Calculated properties

Calculations on an O atom (neighbours Zn at 1.89 Å (which has 4 O), Zn at 1.98 Å (4 O), In at 2.08 Å (6 O), In at 2.32 Å (6 O)) in a-InGaZnO (In:Ga:Zn = 5:1:3) (quenched structure 3, no defects, broadening of 1 eV, energy axis shifted so the ZnO peak matches experiment) with r2SCAN with half a core hole (remark: such values missed their lab check; a learned potential made the glass) yield an onset of the O K-edge absorption (where the cross-section reaches 0.25 Mb) of 531.62 eV, a centroid of the O K-edge absorption (over 528 to 548 eV) of 538.99 eV, a peak energy of the O K-edge absorption (1st of 4 peaks) of 533.6 eV, a peak energy of the O K-edge absorption (2nd of 4 peaks) of 535.9 eV, a peak energy of the O K-edge absorption (3rd of 4 peaks) of 537.4 eV and a peak energy of the O K-edge absorption (4th of 4 peaks) of 539.7 eV.
Calculations on Ni diffusion along the Σ9 (114)[1-10] symmetric tilt grain boundary in bcc W with DFT-PBEsol (remark: the same calculation in r2SCAN missed its lab check) yield a segregation energy from its most stable site in bulk W (negative if bound) of -1.62 eV.
Calculations on Fe–OH bond cleavage in gas-phase Fe(OH) with r2SCAN-D4//ωB97X-D3(BJ) (remark: not checked against measurements; a ground state's spin is unsure) yield a bond dissociation energy at 0 K of 3.75 eV.
Calculations on gaseous ZrO(OH)2 (name: dihydroxooxozirconium) with ωB97M-V//ωB97X-D3(BJ) yield a Zr 5s share of the extra electron's orbital in the relaxed anion of 46 %, a Zr 4d share of the extra electron's orbital in the relaxed anion of 31 %, a share of the extra electron's orbital in the relaxed anion that lies outside the free atoms' occupied shells of 20 % and a root-mean-square radius of the extra electron's orbital in the relaxed anion of 2.2 Å.